Computed values

With VASP (PBEsol, Makov-Payne), we obtain for threefold-coordinated oxygen vacancy adjacent to Ti in polar HfO2 at Δμ(O) = −2 eV a thermal ionization energy of the first trapped electron of 1.90 eV, a relaxation energy of the first added electron of 0.816 eV, an effective correlation energy U of 0.583 eV and an E_binding of 0.506 eV.